DFT results

With RPBE, we obtain for Sn substituting for Al at the Σ3 (112)[1-10] symmetric tilt grain boundary in CsCl-type RhAl (one solute atom per 0.87 nm²) (remark: not checked against measurements) a lowest segregation energy, referenced to a substitutional site in bulk RhAl (negative values favour segregation) of -0.83 eV. Calculations on the removal of one surface atom as Rh(g) on initially clean Rh(111) after adsorption of 1.3 N atoms per nm² (cell area 0.75 nm²) with RPBE//r²SCAN+rVV10 (remark: not checked against measurements; an upper bound; its electronic state is in doubt; r2SCAN+rVV10's magnetism here may be an artefact) yield a removal energy at the easiest site found, with any ligands taken from the surface of 6.37 eV. With HSE06 on r²SCAN geometries, we obtain for an O atom (bonded to 3 Ga and 1 Zn; 3.04 Å from the defect) at interstitial H (charge +1; as a hydroxyl; nearest metals Ga at 2.4 Å, Ga at 2.4 Å, Zn at 2.6 Å, Zn at 2.7 Å and In at 2.8 Å) in a-In–Ga–Zn–O with cation ratio In:Ga:Zn = 1:2:1 (remark: such values missed their lab check; a learned potential made the glass) a ¹⁷O C_Q of 3.60 MHz. With RPBE, we obtain for Mg at the coincidence interface of Mo(110) with Ti(0001) (one solute atom per 1.05 nm², matched at 15:14 surface cells, rotated by 0.4°, Ti strained by 1.4% and -0.6%) (remark: the same calculation in r2SCAN missed its lab check; an idealized interface, with no sites tried inside the Ti; the partner has distorted; a lower, rearranged form isn't counted; the host has moments that may be an artifact) a solute-induced change in the work of separation per solute atom in the Rice-Wang model, solute on the Mo side after fracture (negative = embrittling) of -1.22 eV. Calculations on the gas-phase dissociative electron attachment e⁻ + SbH(tBu)2 → SbH(tBu) + tBu⁻ with PBE0-D3(BJ)//ωB97X-D3(BJ) (remark: not checked against measurements) yield a thermodynamic threshold (T = 0 K) of 2.14 eV. With DFT-r2SCAN, we obtain for F on N's site with added H near the interface of Al2O3 on GaN(0001) (0.4 Å from the Al2O3/Ga-face GaN(0001) interface (interface 1), on the GaN side) (remark: one site in one model; not checked against measurements) a hydrogen binding energy relative to the interstitial 5.1 Å inside GaN, with the Fermi level at the valence band maximum of GaN (positive if bound) of 0.50 eV and an Eb (positive = bound) vs. H_i at 5.1 Å depth in GaN, EF = (EV + EC)/2 of GaN of 0.83 eV. With r²SCAN on HSE06 geometries, we obtain for Y on Al's site next to Zn on Al's site in wurtzite AlN [P63mc] (charge +1, spin 1, about C1 symmetry, nucleus: Al with 4 N at 1.85 to 1.88 Å, 1.87 Å from the atom with the most spin) (remark: the isotropic part lacks core polarization) an a_iso(²⁷Al) of -11.3 MHz and a ²⁷Al anisotropic hyperfine constant b (A∥ = a + 2b) of 0.28 MHz. Calculations on a shorted MIM capacitor with a wurtzite AlN(0001) dielectric and Ni(001) electrodes (idealized single-domain stack with sharp interfaces, film of 8 cation planes, its in-plane lattice imposed on cubic close-packed Ni) with r²SCAN+rVV10 (remark: not checked against measurements; the electrode is strained by up to 5.8%) yield an electric field in the film perpendicular to the interfaces (positive in the polarisation direction) of 0.6 MV/cm. With transition-state theory on RPBE//r²SCAN+rVV10, we obtain for the etch step (*O)3SiF + HF(g) + NH3(g) → (*O)2SiF2 + *OH + NH3(g) (HF breaking the Si-O back bond, with NH3 as the proton's relay) on α-cristobalite SiO2(101) with 4.9 single silanols per nm² (1.63 nm² cell) (remark: r2SCAN+rVV10 missed its lab check on barriers) a log10 of the rate coefficient in s⁻¹ for crossing the activation barrier from the adsorbed state, 25 °C of -11.3, a log10 of the rate coefficient in s⁻¹ for crossing the activation barrier from the adsorbed state, 250 °C of -1.0 and a log10 of the rate coefficient in s⁻¹ for crossing the activation barrier from the adsorbed state, 600 °C of 4.5. Calculations on the complex formed by a substitutional As impurity at the N site and a substitutional Mn impurity at the Ga site in wurtzite GaN [P6_3mc, No. 186] (charge -1, spin 5/2, about C3v symmetry, nucleus: Ga with 4 N at 1.96 to 1.98 Å, 5.66 Å from the atom with the most spin) with DD-PBE0 on HSE06 geometries (remark: the isotropic part lacks core polarization) yield a Fermi contact term for ⁶⁹Ga of -2.02 MHz and a dipolar hyperfine coupling T(⁶⁹Ga) (A∥ = A_iso + 2T) of 0.21 MHz. Calculations on an O atom (bonded to 2 Ga and 2 Zn; 3.18 Å from the defect) at an O vacancy holding two H (charge +2; as one H on metal and a hydroxyl; the missing O was bonded to 2 Ga and 1 Zn; nearest metals Ga at 1.8 Å, Ga at 1.9 Å, Zn at 2.6 Å, Zn at 3.2 Å and Ga at 3.4 Å) in a-In–Ga–Zn–O with cation ratio In:Ga:Zn = 1:3:6 with LAK on r²SCAN geometries (remark: such values missed their lab check; a learned potential made the glass) yield a ¹⁷O C_Q of 2.19 MHz. Calculations on C on As's site next to Sn on In's site in CuAu-I ordered InGaAs2 [P-4m2] (an ordered alloy, in its lowest form at each charge) with DD-r²SCAN (remark: not checked against measurements) yield a minimum principal component of the elastic dipole tensor for q = 0 (positive = expansive) of -12.7 eV, an intermediate eigenvalue of the elastic dipole tensor in charge state 0 (positive for lattice expansion) of -12.6 eV and an elastic dipole tensor, max. principal value (q = 0, > 0 for expansion) of -10.6 eV.